Calculated properties

Q: What does DFT-HSE06 give for BiAlSe in Cmc2_1, #36 (remark: doubtful: it includes the strain energy of another functional's geometry)?
A: The E_form is -0.5 eV atom⁻¹.

Q: What does DFT-r2SCAN give for RhIrMoCo in Pmmm, #47?
A: The E_form is -0.1 eV atom⁻¹.

Task: estimate the DFT-HSE06 result for HfPbO3 in Ima2, #46 (+4.5% shear strain between [001] and [010]).
Answer: average distance from each atom to its closest neighbor 2.112 Å, minimum first-shell distance around O 2.013 Å and longest center-to-vertex distance in the O coordination polyhedron 2.501 Å

Q: What does DFT-r2SCAN give for MgGeTeO6 in P312, #149?
A: The bulk modulus B0 is 140 GPa.

Task: estimate the DFT-r2SCAN result for BaPbSc4O8 in Pm.
Answer: D_calc 4.221 g/cm^3, average distance from each atom to its closest neighbor 2.047 Å, lattice constant a 5.687 Å, b-axis lattice constant 9.042 Å, c lattice constant 5.720 Å and angle β between the conventional lattice vectors a and c 119.2 degrees

Q: What does PBE0 give for NbSI2 in C2, #5?
A: The calculated minimum direct band gap is 2.134 eV.

Q: What does DFT-r2SCAN give for BiInCs2Br6 in Fm-3m, #225 (+1% biaxial strain in the (001) plane)?
A: The electron effective mass is 0.18 m0.

Q: What does MACE-MPA-0 (machine-learned potential) give for Al4NiCoIr2 in P4/mmm, #123?
A: The lowest zone-centre optic mode frequency (negative when imaginary) is 123.0 1/cm.